Calculated properties

| Compound | Space group | Functional | Result |
|---|---|---|---|
| orthorhombic Ta<sub>6</sub>AgPd<sub>3</sub> | Amm2, No. 38 | PBEsol | Hill-averaged shear modulus G<sub>H</sub> 72.54 GPa; Young's modulus (Voigt–Reuss–Hill average) 195.1 GPa; polycrystalline Poisson's ratio ν (Hill average) 0.345; longitudinal wave velocity of the polycrystalline aggregate 4.491 km/s; polycrystalline shear wave velocity 2.187 km/s; Debye temperature from elastic constants 287.0 K |
| Ga2Al2As3Bi | R3m | PET-OMAD-S (machine-learned potential) | Hill-averaged shear modulus G<sub>H</sub> 29.33 GPa; Young's modulus (Voigt–Reuss–Hill average) 75.21 GPa; elastic constant C<sub>11</sub> 99.65 GPa; elastic constant C<sub>12</sub> 38.08 GPa; elastic constant C<sub>13</sub> 31.79 GPa; elastic constant C<sub>33</sub> 115.1 GPa |